Simulation summary

Formula & Space group & Case & Theory & Result \\
\hline
WC-type TaN(11$\bar{2}$0) surface & - & 13.2 Å thin film & r2SCAN & average nearest-neighbor distance 2.179 Å; geometric slab thickness excluding atomic radii 11.60 Å; shortest interatomic distance 2.056 Å \\
La3Sn4 & P21/m & Ge substituting for Sn (next to 7 La and 2 Sn), 1 in 16 & PBE & substitution energy 0.02 eV \\
Sn3Si & Imm2 & - & PBEsol & calculated electronic band gap 0.00 eV \\
TaLaO$_4$(001) surface & C2/m & 14.2 Å thin film & PBEsol & specific surface energy 0.90 J/m^2 \\